hydroxylated hexagonal La2O3(0001), with 10.0 OH per nm², C atom (in C6H17HfN2O; bonded to 3 H and C; one of 2 alike) of the adsorbed product of the step O-Hf(NEtMe)3* + H2O → O-Hf(NEtMe)2(OH)* + HNEtMe (earlier: Hf(NEtMe)4 binds at O-H and loses NEtMe as HNEtMe), coverage 0.83 per nm²
functional: r2SCAN on r2SCAN+rVV10 geometries
remark: one of several forms of this termination; the surface is metastable, as it has a lower form; the product may have lower forms; a little less sure, as it converged slowly
net Bader charge of the core-ionized carbon atom, core-hole charge included: -1.07 e
core-hole-induced increase in the adsorbate's Bader electron count (overestimates CT): 0.13

Al-doped MgZnO2 (Pmc2₁), 6.25% Al_Mg, 1.3×10²¹ cm⁻³, ordered alloy, periodic array of neutral dopants, at the undoped r2SCAN lattice, no spin-orbit coupling
functional: r2SCAN meta-GGA
remark: the same calculation in HSE06 missed its lab check
rigid-band blue shift of the absorption edge of the undoped host at the same electron density: 1.109 eV
optical effective mass of the undoped host in the rigid-band approximation at the same electron concentration: 0.506 m₀
unscreened plasma energy of the undoped host in the rigid-band approximation at the same electron concentration: 1.90 eV

reaction Al(dmap)Cl* → AlCl* + dmap* on Al/Cu-terminated θ-CuAl2(101), dmap: 1-dimethylamino-2-propoxide
functional: harmonic transition-state theory on rev-vdW-DF2
remark: this method missed its lab check on barriers
log10 of the forward rate coefficient in s⁻¹ at 200 °C: -0.3
log10 of the forward rate coefficient in s⁻¹ at 300 °C: 2.1
log10 of the forward rate coefficient in s⁻¹ at 400 °C: 3.9
log10 of the reverse reaction rate per site in s⁻¹ at unit coverages and 300 °C: 6.7

single Zn atom adsorbed on monolayer 1T-PtS2
functional: r2SCAN+rVV10
shortest adatom–S bond length at the global-minimum site: 2.61 Å
height h at the preferred adsorption site, above the top atom of the clean surface: 1.67 Å
Bader charge at the most stable site: 0.43 e
absolute value of the Hirshfeld-projected spin moment on the adatom, most stable site: 0.00 μ_B